DFT results

Compound & Symmetry & Case & Theory & Remark & Result \\
\hline
(203̄) SbAs₃Te₆ surface & No. 11 & - & r2SCAN+rVV10 & - & surface formation energy 0.23 J/m² \\
PtAs & P21/c & - & r²SCAN & - & ρ_calc 12.44 g cm⁻³; formation energy with respect to competing phases 74 meV atom⁻¹; atomization energy per atom 4.65 eV atom⁻¹; DOS at the Fermi level 0.32 per eV per atom \\
Sc2Cu5Al5 & P-6m2 & - & r²SCAN & - & cell volume per atom 14.9 Å^3/atom \\
(100) In₃Se₂S₂ surface & No. 12 & - & r²SCAN & - & surface formation energy 0.16 J/m² \\
Ruddlesden-Popper distrontium titanate & No. 139 & gap: HSE06 & Meep, on r2SCAN with the gap of HSE06 & - & best focus (BF) difference between two pitches on the photomask 14.4 nm; contrast of the reticle's dense line/space pattern 100 % \\
γ-MgH2 & Pbcn & - & r²SCAN & - & magnetization M 0.00 Bohr magnetons per atom \\
Ho₃Mg₈ & No. 166 & - & r2SCAN+rVV10, from the optical spectrum & - & conduction-electron plasma energy 3.48 eV \\
ZnCN₂ (zinc carbodiimide) & No. 131 & - & r2SCAN with the gap of HSE06, with independent particles & - & maximum principal index of refraction at λ = 1310 nm 1.76 \\
FePt₅ & No. 65 & - & GGA-PBEsol & - & average transport spin polarization P (phonon scattering only) 34 %; max. current spin polarization P_max over all directions (e–ph scattering only) 45 %; abs(mean current spin polarization), e–ph scattering only 34 %; intrinsic (phonon-limited) resistivity along the easy transport direction at room temperature 11.21 μΩ cm \\
(0001) KCu₃Te₃ surface & No. 148 & - & r²SCAN & - & surface formation energy 0.25 J/m² \\
BiTeO4 & Cc & - & GGA-PBEsol & - & magnetization M 0.00 Bohr magnetons per atom \\
SrAl₁₂O₁₉ (strontium dodecaaluminate) & No. 186 & - & r²SCAN & - & formation enthalpy -3.32 eV atom⁻¹ \\
Ho₂Fe₁₇C₃ & No. 166 & - & r²SCAN & - & ρ_calc 8.01 g cm⁻³; formation energy with respect to competing phases 47 meV atom⁻¹; DOS at the Fermi level 0.52 per eV per atom \\
KTbCdTe₃ & No. 63 & - & HSE & 4f levels left out & computed band gap Eg 2.12 eV \\
Cs₂Se₃ & No. 36 & - & AMSET (on r2SCAN's bands) & - & μn (photodiode) 16.3 cm2/V·s; photodiode hole mobility μh 0.9 cm2/V·s \\
BaPr2PdO5 & P4/mbm & - & HSE & 4f levels left out & computed band gap Eg 4.12 eV \\
CaHf3O & Cmcm & - & the Boltzmann equation for a metal (r2SCAN, scaled by Ziman's formula, with PBEsol's spin-orbit correction) & - & Ziman resistivity ρe-ph at T = 77 K (r²SCAN plus SOC correction, if any) 8.79 μΩ cm \\
Fe4Al3Si & I4/mmm & - & r2SCAN, for the best-conducting or the mean polarisation & above a zero of ε1 at 2.56 eV that is too damped to count & lowest plasmon energy ħω_p (highest-conductivity or averaged polarization) 19.70 eV \\
LaI₂Br & No. 63 & temperature: 300 & HSE06+D3 & - & κph at room temperature along the most thermally conductive direction, from the BTE at the HSE06 level 2.75 W/(m K); κL,avg (300 K, isotopically pure, BTE, HSE06) 2.09 W/(m K); τ_4ph⁻¹/τ_tot⁻¹ for heat-carrying phonons at room temperature (HSE06, Boltzmann equation) 7.0 %; Λ50 at room temperature (phonon BTE, HSE06) 16.9 nm; BTE-calculated a-axis lattice thermal conductivity κL at room temperature at the HSE06 level 2.65 W/(m K); κph,b (300 K, HSE06 BTE) 0.87 W/(m K) \\
LiAgGa₂S₄ & No. 82 & - & r2SCAN's bands fitted to HSE06's (with spin-orbit coupling) & - & Eg of the adopted band structure in HSE06 with spin-orbit interaction 3.20 eV \\
AgZn₃InS₅ & No. 1 & - & derived from AMSET without the carriers' screening of phonons (r2SCAN's bands fitted to HSE06's, with spin-orbit coupling), and from the phonons' Boltzmann equation (r2SCAN) & - & figure of merit zT at 900 K and optimal hole doping, with κl scaled from its 300 K value 0.385 \\
SrAg₂GeS₄ & No. 23 & - & HSE & - & magnetization M 0.00 Bohr magnetons per atom \\
Sr₃(BO₃)₂ (strontium orthoborate) & No. 167 & (101̄4) face & r²SCAN & - & surface formation energy 0.75 J/m² \\
CuMg₂InSe₄ & No. 8 & - & Boltzmann equation in r2SCAN+rVV10 & - & r2SCAN BTE coherent share of κ_lat at room temperature 2.35 %; κL,max/κL,min at room temperature (r2SCAN, BTE) 1.31; lowest principal lattice thermal conductivity at room temperature from the phonon Boltzmann equation with r2SCAN force constants 3.51 W/(m K); average frequency-normalised phonon broadening at room temperature from r2SCAN including dispersion interactions 2.3 %; directionally averaged lattice thermal conductivity κL at room temperature from the r2SCAN phonon BTE 4.06 W/(m K) \\